Computed values

When a neutral O vacancy in SrNi2(PO4)2 (P-1) is calculated with r2SCAN+U, the change of the net moment by a vacancy is 0.00 μB.
When a neutral missing sulfur atom (v(S)) in LaIn3S6 (P2_1/m, No. 11) is calculated with DFT-r2SCAN, the change of the net moment by a vacancy is 0.00 μB.